Relaxed structures from a DFT study of S on P's site at the In core of the 30° Shockley partial in InP (F-43m)

They can include metastable forms and reference structures, such as a clean host or a free molecule. Learned potentials proposed many of the starting structures, and made any amorphous part.

The defect in the dipole's cell (In288P287S, charge +1), relaxed in r2SCAN:
576
Lattice="22.3452 -20.4671 0.9988 21.172 20.4671 -0.9253 0 0 16.707" pbc="T T T"
P 13.007 9.79 -0.405
In 27.542 7.226 -0.256
P 27.512 9.778 -0.256
In 15.433 10.637 -0.281
In 29.907 10.642 -0.346
P 15.463 13.201 -0.263
P 17.896 6.388 -0.229
P 25.142 6.37 -0.194
In 20.314 7.226 -0.192
P 20.285 9.781 -0.21
In 22.697 10.628 -0.204
P 22.7 13.184 -0.166
In 17.891 14.039 -0.178
In 25.105 14.035 -0.2
In 25.212 3.815 -0.129
P 17.969 16.597 -0.088
P 25.131 16.59 -0.118
In 20.39 17.47 -0.063
In 15.862 0.443 0.034
In 22.941 0.411 0.024
P 13.524 -0.479 0.139
In 27.975 -3 0.242
In 13.55 -3.034 0.292
P 30.529 -7.231 0.393
P 32.975 -3.736 0.368
In 11.177 -6.566 0.482
In 32.949 -6.322 0.485
P 11.228 -4.051 0.493
P 8.739 -7.285 0.618
In 6.348 -3.006 0.736
In 35.424 -2.938 0.841
P 6.396 -0.443 0.87
In 4.063 0.469 0.988
P 42.955 -0.437 1.086
In 40.559 0.425 1.143
P 4.408 3.003 1.242
P 35.759 -0.412 1.301
In 6.861 3.833 1.303
P 6.922 6.389 1.42
In 36.02 3.895 1.487
P 35.959 6.432 1.548
P 9.977 -0.638 1.63
In 9.361 7.204 1.617
P 11.893 2.922 1.717
S 33.52 3.224 1.694
In 31.116 7.313 1.716
P 31.127 9.849 1.736
In 11.795 10.671 1.664
In 14.303 3.827 1.843
P 14.244 6.383 1.763
P 28.751 6.387 1.831
In 16.668 7.23 1.848
P 16.653 9.788 1.817
In 26.309 10.628 1.84
In 28.821 3.83 1.879
P 21.525 6.376 1.904
In 23.934 7.223 1.894
P 23.903 9.779 1.882
In 19.074 10.631 1.877
P 19.093 13.189 1.913
P 26.305 13.183 1.874
In 21.507 14.044 1.931
P 31.25 -0.449 1.976
P 19.185 2.975 1.955
P 26.428 2.968 1.964
In 21.598 3.821 1.973
P 21.568 16.602 2.021
In 23.979 17.469 1.996
P 24.154 -0.448 2.125
In 12.245 0.411 2.142
In 19.351 0.427 2.136
In 26.543 0.414 2.105
In 33.552 0.609 2.117
In 21.93 -16.621 2.241
P 16.95 -0.426 2.185
P 19.516 -17.483 2.283
P 22.003 -14.064 2.33
In 24.421 -13.212 2.338
In 21.991 -6.397 2.34
P 21.922 -3.842 2.265
In 17.104 -2.979 2.299
In 24.334 -2.999 2.275
In 17.204 -13.194 2.39
P 24.444 -10.654 2.37
P 17.197 -10.643 2.422
In 19.609 -9.797 2.373
In 26.866 -9.81 2.416
P 26.855 -7.25 2.385
P 19.579 -7.242 2.357
In 14.754 -6.4 2.446
P 14.71 -3.845 2.407
P 29.232 -3.838 2.359
In 31.652 -2.954 2.393
In 29.278 -6.399 2.46
In 9.963 -3.102 2.475
P 31.728 -10.687 2.562
In 12.374 -9.811 2.565
P 12.357 -7.264 2.608
P 34.165 -7.219 2.599
In 7.532 -6.436 2.715
In 36.602 -6.407 2.823
P 7.56 -3.885 2.775
In 7.825 0.43 2.801
P 36.666 -3.847 2.91
In 39.116 -3.019 3.01
P 2.977 -0.439 3.094
In 0.589 0.435 3.148
P 39.438 -0.475 3.245
In 37.06 0.342 3.375
P 8.135 2.929 3.376
P 37.088 2.941 3.567
In 10.593 3.725 3.744
P 10.585 6.309 3.728
In 34.785 7.275 3.664
P 32.352 6.521 3.784
In 13.001 7.212 3.833
P 13.006 9.786 3.771
In 29.919 10.667 3.837
In 32.33 4.013 3.903
P 17.886 6.376 3.95
In 27.548 7.239 3.924
P 27.523 9.793 3.92
In 15.433 10.629 3.899
P 15.462 13.192 3.921
P 15.526 2.971 3.969
P 30.028 2.953 3.956
In 17.952 3.819 4.026
In 25.22 3.825 4.045
P 25.148 6.379 3.983
In 20.305 7.223 3.986
P 20.285 9.781 3.968
In 22.698 10.634 3.973
P 22.714 13.194 4.01
In 17.886 14.033 4.007
In 25.123 14.053 3.976
In 30.139 0.37 4.128
P 22.819 2.97 4.069
P 17.953 16.591 4.106
P 25.19 16.614 4.058
In 20.373 17.459 4.122
P 27.744 -0.453 4.209
P 20.581 -0.438 4.215
In 15.661 0.427 4.235
In 22.973 0.418 4.207
P 23.128 -17.474 4.326
In 25.551 -16.612 4.335
In 20.72 -2.989 4.349
In 18.318 -16.627 4.384
P 25.628 -14.056 4.431
In 20.801 -13.208 4.424
P 23.208 -7.243 4.435
In 18.379 -6.393 4.448
P 18.318 -3.84 4.38
P 25.564 -3.848 4.38
In 27.982 -3 4.422
P 13.222 -0.434 4.367
P 18.388 -14.066 4.467
In 28.054 -13.21 4.499
P 20.813 -10.649 4.46
P 28.091 -10.647 4.516
In 16.006 -9.795 4.523
In 23.229 -9.801 4.455
P 15.976 -7.246 4.516
In 25.628 -6.405 4.462
P 32.993 -3.731 4.54
In 13.476 -2.984 4.474
P 13.604 -10.654 4.617
In 30.519 -9.799 4.629
P 30.534 -7.224 4.567
In 11.114 -6.355 4.67
In 32.954 -6.319 4.658
P 11.058 -3.766 4.687
P 8.732 -7.251 4.798
In 6.434 -2.998 4.905
In 35.461 -2.978 5.003
P 6.737 -0.439 4.995
In 33.607 0.678 4.984
In 4.292 0.428 5.133
P 42.918 -0.45 5.292
In 40.543 0.427 5.371
P 4.443 2.983 5.408
P 35.825 -0.469 5.457
In 6.883 3.817 5.461
P 6.933 6.379 5.582
In 35.969 3.919 5.668
P 35.988 6.457 5.738
In 9.364 7.205 5.785
In 11.795 10.671 5.839
P 11.842 2.887 5.924
P 33.593 3.09 5.872
P 14.23 6.36 5.945
In 31.139 7.298 5.905
P 31.132 9.837 5.911
In 14.274 3.796 6.032
In 28.818 3.832 6.038
P 28.761 6.389 6.003
In 16.657 7.217 6.027
P 16.649 9.778 5.997
In 26.306 10.625 6.015
P 19.189 2.976 6.127
P 26.429 2.967 6.138
In 21.598 3.823 6.144
P 21.524 6.377 6.079
In 23.932 7.224 6.068
P 23.9 9.778 6.058
In 19.071 10.625 6.055
P 19.095 13.184 6.092
P 26.298 13.177 6.056
In 21.51 14.042 6.106
P 31.524 -0.361 6.195
P 21.575 16.601 6.193
In 23.985 17.477 6.157
P 16.965 -0.436 6.281
P 24.17 -0.442 6.314
In 19.358 0.427 6.271
In 26.565 0.414 6.291
In 21.928 -16.612 6.421
P 19.515 -17.479 6.462
P 22.002 -14.055 6.508
In 24.418 -13.197 6.516
P 24.448 -10.64 6.546
P 19.585 -7.233 6.541
In 21.998 -6.391 6.521
P 14.709 -3.856 6.533
P 21.93 -3.836 6.451
P 29.267 -3.812 6.53
In 17.101 -2.987 6.455
In 24.343 -2.994 6.456
In 17.222 -13.178 6.57
P 17.208 -10.628 6.608
In 19.618 -9.786 6.554
In 26.871 -9.796 6.595
P 26.87 -7.234 6.561
In 14.759 -6.409 6.603
In 29.295 -6.38 6.635
In 31.686 -2.901 6.56
In 12.104 0.404 6.563
P 31.729 -10.686 6.735
In 12.377 -9.821 6.699
P 12.36 -7.275 6.695
P 34.163 -7.219 6.775
In 7.525 -6.448 6.907
In 9.927 -3.1 6.916
In 36.601 -6.417 7.007
P 7.528 -3.902 6.997
P 36.66 -3.856 7.102
In 39.1 -3.005 7.198
P 3.014 -0.429 7.193
In 7.683 0.447 7.228
In 0.621 0.436 7.286
P 39.339 -0.45 7.445
In 36.966 0.456 7.536
P 8.091 2.966 7.577
P 9.934 -0.628 7.741
P 37.117 3.007 7.739
In 34.771 7.297 7.836
In 10.561 3.745 7.94
P 10.575 6.324 7.906
P 13.006 9.791 7.948
In 32.366 3.921 7.953
P 32.364 6.464 7.967
In 12.997 7.217 8.01
In 29.908 10.64 8.013
P 15.556 2.977 8.142
P 30.014 3.002 8.143
P 17.894 6.389 8.127
In 27.543 7.226 8.096
P 20.285 9.781 8.146
P 27.513 9.778 8.094
In 15.434 10.633 8.078
P 15.463 13.197 8.106
In 30.209 0.454 8.233
P 22.809 2.967 8.243
In 17.969 3.837 8.199
In 25.21 3.821 8.217
P 25.141 6.375 8.157
In 20.312 7.227 8.163
In 22.697 10.628 8.151
P 22.701 13.183 8.19
In 17.889 14.041 8.181
In 25.106 14.034 8.155
P 25.133 16.589 8.238
P 17.962 16.602 8.279
In 20.388 17.469 8.296
P 20.536 -0.431 8.393
P 27.823 -0.437 8.37
In 15.858 0.444 8.388
In 22.94 0.414 8.378
P 23.136 -17.473 8.497
In 25.561 -16.613 8.496
In 20.703 -2.983 8.524
P 13.522 -0.48 8.492
In 18.352 -16.612 8.574
P 18.399 -14.054 8.649
P 25.632 -14.056 8.597
In 20.809 -13.2 8.607
P 20.823 -10.642 8.637
In 23.238 -9.794 8.634
P 23.221 -7.236 8.612
In 18.366 -6.386 8.626
In 25.64 -6.393 8.639
P 18.296 -3.83 8.558
P 25.587 -3.834 8.556
In 13.549 -3.034 8.646
In 28.009 -2.988 8.594
In 28.061 -13.221 8.666
P 28.092 -10.655 8.69
In 15.99 -9.787 8.701
P 15.957 -7.233 8.698
P 30.528 -7.228 8.746
P 32.968 -3.747 8.721
P 13.578 -10.62 8.797
In 30.518 -9.804 8.805
In 11.177 -6.567 8.836
In 32.948 -6.335 8.837
P 11.227 -4.052 8.846
P 8.739 -7.286 8.972
In 6.348 -3.005 9.092
In 35.418 -3.006 9.181
P 6.399 -0.443 9.227
In 4.068 0.47 9.348
P 42.951 -0.438 9.454
In 40.555 0.426 9.531
P 35.72 -0.456 9.591
P 4.408 3.005 9.597
In 6.86 3.834 9.657
P 6.922 6.39 9.773
In 35.99 3.911 9.855
P 35.976 6.452 9.906
P 9.979 -0.639 9.984
In 33.553 0.662 10.019
In 9.36 7.205 9.97
In 11.795 10.671 10.018
P 11.893 2.922 10.07
P 33.567 3.146 10.062
P 14.244 6.384 10.117
In 31.145 7.286 10.066
P 31.133 9.83 10.084
In 14.303 3.827 10.197
In 28.799 3.845 10.233
P 28.759 6.397 10.179
In 16.668 7.23 10.205
In 23.935 7.223 10.248
P 16.653 9.788 10.177
P 23.905 9.778 10.236
In 19.074 10.631 10.233
In 26.311 10.625 10.193
P 26.307 13.18 10.228
P 19.186 2.976 10.308
P 26.417 2.967 10.308
In 21.599 3.822 10.325
P 21.526 6.376 10.258
P 19.094 13.189 10.269
In 21.508 14.043 10.286
P 31.37 -0.44 10.407
In 26.573 0.414 10.435
P 21.569 16.6 10.377
In 23.98 17.468 10.351
P 16.946 -0.426 10.537
P 24.176 -0.443 10.461
In 12.246 0.411 10.496
In 19.346 0.427 10.486
In 21.94 -16.617 10.601
P 21.931 -3.836 10.616
In 24.344 -2.993 10.626
P 19.529 -17.48 10.651
P 22.008 -14.059 10.687
In 17.212 -13.182 10.746
In 24.425 -13.207 10.693
P 24.449 -10.647 10.724
In 19.615 -9.788 10.726
P 19.585 -7.234 10.709
P 26.864 -7.24 10.74
In 21.998 -6.39 10.692
P 29.254 -3.823 10.718
In 17.103 -2.979 10.651
P 17.205 -10.632 10.776
In 26.871 -9.802 10.771
In 14.753 -6.402 10.799
In 29.288 -6.389 10.819
P 14.709 -3.846 10.76
In 9.964 -3.103 10.829
In 31.692 -2.986 10.787
P 31.727 -10.686 10.915
In 12.375 -9.814 10.918
P 12.358 -7.267 10.96
P 34.16 -7.219 10.957
In 7.534 -6.437 11.069
P 7.562 -3.886 11.128
In 36.593 -6.395 11.185
In 7.83 0.431 11.156
P 36.639 -3.831 11.287
In 39.087 -3.002 11.364
P 2.978 -0.44 11.451
In 0.591 0.434 11.508
P 39.308 -0.444 11.584
P 8.136 2.931 11.729
In 36.921 0.434 11.76
P 37.098 3.002 11.938
In 34.769 7.267 12.016
In 10.594 3.726 12.098
P 10.585 6.31 12.081
P 32.351 6.472 12.141
P 13.005 9.788 12.126
In 32.349 3.93 12.197
In 13.001 7.214 12.187
In 29.924 10.66 12.183
P 15.527 2.971 12.322
P 29.994 2.996 12.318
P 17.888 6.375 12.304
P 25.152 6.378 12.335
In 20.307 7.222 12.34
In 27.553 7.236 12.276
P 20.287 9.78 12.321
P 27.526 9.79 12.273
In 15.43 10.639 12.254
In 22.7 10.632 12.327
P 15.455 13.203 12.279
In 25.125 14.051 12.329
P 22.821 2.969 12.42
In 17.954 3.818 12.38
In 25.222 3.824 12.398
P 22.716 13.192 12.364
In 17.881 14.041 12.356
P 17.943 16.6 12.449
P 25.193 16.612 12.411
P 27.761 -0.442 12.54
In 22.972 0.417 12.54
In 30.149 0.449 12.49
In 20.366 17.461 12.471
P 20.58 -0.439 12.559
In 15.661 0.427 12.589
P 23.13 -17.475 12.687
In 25.552 -16.612 12.692
P 18.318 -3.841 12.732
P 25.57 -3.842 12.732
In 20.72 -2.99 12.699
P 13.222 -0.434 12.721
In 18.33 -16.614 12.751
P 18.392 -14.055 12.824
P 25.628 -14.056 12.786
In 20.803 -13.202 12.78
P 20.815 -10.644 12.813
In 23.23 -9.797 12.808
P 23.21 -7.24 12.788
In 18.378 -6.394 12.801
In 25.629 -6.4 12.816
In 13.477 -2.985 12.827
In 27.988 -2.988 12.779
In 28.054 -13.211 12.853
P 28.09 -10.649 12.87
In 16.001 -9.798 12.876
P 15.975 -7.248 12.87
P 30.53 -7.228 12.926
P 32.991 -3.744 12.929
P 13.6 -10.659 12.971
In 30.518 -9.801 12.983
In 11.114 -6.357 13.022
In 32.951 -6.325 13.022
P 11.059 -3.767 13.04
P 8.734 -7.257 13.148
In 6.436 -2.999 13.258
P 6.741 -0.44 13.348
In 35.44 -2.881 13.373
In 4.296 0.427 13.486
P 42.881 -0.446 13.631
P 35.54 -0.348 13.744
In 40.493 0.421 13.696
P 4.446 2.982 13.763
In 6.885 3.817 13.815
P 6.933 6.379 13.936
In 35.889 3.897 14.036
P 35.97 6.443 14.091
In 9.365 7.206 14.139
P 33.533 3.018 14.218
In 31.14 7.296 14.238
In 11.796 10.673 14.195
P 11.843 2.888 14.278
P 14.231 6.361 14.298
P 16.649 9.779 14.348
P 31.131 9.836 14.261
In 14.275 3.796 14.386
In 28.814 3.833 14.428
P 21.527 6.374 14.432
P 28.76 6.39 14.361
In 16.658 7.217 14.379
In 23.936 7.22 14.422
P 23.903 9.775 14.412
In 19.071 10.626 14.406
In 26.308 10.622 14.368
P 19.095 13.186 14.438
P 26.3 13.175 14.41
P 31.346 -0.427 14.547
P 19.192 2.974 14.481
P 26.423 2.966 14.495
In 21.602 3.82 14.498
In 21.509 14.043 14.456
P 21.574 16.602 14.54
In 23.985 17.477 14.507
P 16.969 -0.436 14.634
In 19.363 0.425 14.622
In 26.533 0.409 14.61
P 24.145 -0.449 14.65
P 19.511 -17.487 14.824
In 21.922 -16.617 14.78
P 21.923 -3.841 14.802
In 17.102 -2.988 14.807
In 24.335 -2.999 14.805
P 21.997 -14.061 14.863
In 17.204 -13.188 14.924
In 24.413 -13.204 14.871
P 24.44 -10.648 14.9
In 19.611 -9.792 14.907
In 26.863 -9.808 14.95
P 19.58 -7.238 14.894
P 26.853 -7.25 14.916
In 21.992 -6.396 14.873
P 14.71 -3.856 14.886
P 29.23 -3.844 14.892
In 31.639 -2.934 14.934
In 12.105 0.404 14.917
P 17.201 -10.636 14.961
In 12.376 -9.821 15.05
P 12.361 -7.275 15.049
In 14.759 -6.409 14.956
In 29.276 -6.402 14.994
P 31.729 -10.686 15.089
P 34.163 -7.219 15.134
In 7.527 -6.45 15.257
P 7.53 -3.904 15.349
In 9.928 -3.101 15.269
In 36.591 -6.382 15.358
In 33.572 0.631 15.376
P 36.643 -3.818 15.454
In 39.092 -3.004 15.547
P 3.005 -0.428 15.537
In 0.609 0.434 15.62
In 7.684 0.447 15.581
P 39.31 -0.451 15.78
In 36.899 0.38 15.824
P 8.092 2.966 15.931
P 9.934 -0.628 16.094
P 37.076 2.956 16.076
In 32.338 3.993 16.211
In 34.769 7.303 16.18
In 10.562 3.746 16.294
P 10.576 6.324 16.26
P 32.349 6.512 16.336
In 12.997 7.217 16.364
P 15.557 2.976 16.496
P 30.031 2.968 16.51
In 30.071 0.383 16.568
P 22.81 2.964 16.601
In 17.97 3.836 16.552
P 27.697 -0.458 16.723
P 20.537 -0.433 16.747
P 23.137 -17.477 16.85
In 25.561 -16.615 16.85
In 18.309 -16.629 16.92
P 25.559 -3.852 16.91
P 18.295 -3.832 16.912
In 20.702 -2.985 16.877
P 18.384 -14.069 16.999
P 25.631 -14.059 16.95
In 20.796 -13.211 16.959
In 28.061 -13.224 17.02
P 20.812 -10.654 16.99
P 28.091 -10.659 17.044
In 23.227 -9.805 16.988
P 23.207 -7.249 16.966
In 18.365 -6.387 16.98
In 25.624 -6.408 16.993
In 15.99 -9.787 17.053
P 15.956 -7.233 17.052
P 13.577 -10.616 17.152
In 30.518 -9.806 17.159
